DFT results

r2SCAN gives BaCuZn in C2/m, monoclinic a Ba 5p orbital occupancy per atom of 6.0, a mean energy of the filled barium 5p states measured from the Fermi level of -14.07 eV, a Cu 3d orbital occupancy per atom of 9.8, a mean energy of the filled copper 3d states measured from the Fermi level of -2.98 eV, a Zn 3d orbital occupancy per atom of 10 and a mean energy of the filled zinc 3d states measured from the Fermi level of -7.34 eV. r2SCAN gives La2Y3Sn2 in C2/m, monoclinic a volume of 33 Å³/atom. r2SCAN predicts that MoNiAs in Pnma, orthorhombic has a volume of 13 Å³/atom. r2SCAN predicts that Fe2Pt3 in Fdd2, orthorhombic has a principal EFG component Vzz at the Fe site of -2.33 ×10²¹ V/m² and a ηQ(Fe) of 0.63. r2SCAN gives TlZn(SO4)Cl in P2_1/c, monoclinic a conduction-band effective mass of 0.90 m_0. r2SCAN shifted to the HSE06 gap predicts that Y6MnSn2S14 in P3, trigonal has a long-wavelength index of refraction of 2.54, an ion-clamped dielectric constant of 6.44, a n at 589 nm of 2.70, a Δn (long-wavelength limit) of 0.071, a birefringence at 589 nm of 0.093 and a direct optical absorption onset E_onset at 1 μm⁻¹ of 2.52 eV. r2SCAN predicts that YNi4P3 in P4/mmm, tetragonal has a ħω_p of 4.84 eV, a r.m.s. Fermi speed of 4.54 ×10⁵ m/s, a λ × ρ0 of 9.95 ×10⁻¹⁶ Ω m², an ωp,min of 4.57 eV, a maximum Drude plasma frequency of 4.97 eV and a best-axis ρλ of 9.42 ×10⁻¹⁶ Ω m². r2SCAN predicts that Mg3MnTa2N6 in C2/m has a Mn 3d orbital occupancy per atom of 5.3, a mean energy of the filled manganese 3d states measured from the Fermi level of -2.86 eV, a Ta 5d orbital occupancy per atom of 2.7, a mean energy of the filled tantalum 5d states measured from the Fermi level of -5.30 eV, a N 2p orbital occupancy per atom of 4.5 and a mean energy of the filled nitrogen 2p states measured from the Fermi level of -4.25 eV.